GGA-PBEsol predicts that Nb$_3$TaVN$_5$ (Cm) (-1% biaxial strain in the (001) plane) (remark: doubtful: the average over energy may be far from the value at the Fermi level itself, and can even change the other way) has a D(E) averaged from about 0.2 eV below to about 0.2 eV above E$_F$ of 0.145 states/eV per atom. BLYP predicts that B2 CoGa has a D(E) averaged from about 0.2 eV below to about 0.2 eV above E$_F$ of 0.816 states/eV per atom and a mean Fermi velocity ⟨v$_F$⟩ of 2.451 10⁵ m/s. BEEF-vdW gives Sr$_3$Ga$_2$As$_4$ (C2/m) (+1% uniaxial strain along [010], other dimensions held) a D(E) averaged from about 0.2 eV below to about 0.2 eV above E$_F$ of 0.081 states/eV per atom. rMS-RPBEl gives Tl4Se5Te (I4/m) a D(E) averaged from about 0.2 eV below to about 0.2 eV above E$_F$ of 0.492 states/eV per atom. GGA-PBEsol gives Tl2MnF5 (P4/mmm) a D(E) averaged from about 0.2 eV below to about 0.2 eV above E$_F$ of 0.192 states/eV per atom, a spin polarisation of the electronic states near the Fermi level of 100 % and a largest local magnetic moment (spin contribution) of 3.633 μ_B. LDA gives ScIrRuB$_2$ (I$\bar{4}$m2) a D(E) averaged from about 0.2 eV below to about 0.2 eV above E$_F$ of 0.364 states/eV per atom. r²SCAN predicts that LaCoIr (Imma) (at 20 GPa) has a D(E) averaged from about 0.2 eV below to about 0.2 eV above E$_F$ of 0.754 states/eV per atom. revTPSS gives Fe$_2$In (P$\bar{3}$m1) (on the lattice of Fe2Al) a D(E) averaged from about 0.2 eV below to about 0.2 eV above E$_F$ of 0.466 states/eV per atom, a mean Fermi velocity ⟨v$_F$⟩ of 5.221 10⁵ m/s, a spin polarisation of the electronic states near the Fermi level of -29.88 % and a largest local magnetic moment (spin contribution) of 2.260 μ_B.